{"formula": "tetragonal MgRbSb", "sg": "P4/nmm", "xc": "DFT (PBEsol)", "remark": "doubtful", "average high-frequency dielectric constant": 7.840, "direction-averaged lattice contribution to the thermal conductivity at room temperature [W/(m K)]": 2.821, "phonon thermal conductivity κph in the plane normal to c at room temperature [W/(m K)]": 3.551, "c-axis lattice thermal conductivity at room temperature [W/(m K)]": 1.361, "κl,avg (300 K, no isotope scattering) [W/(m K)]": 2.892, "mean long-wavelength refractive index": 2.800}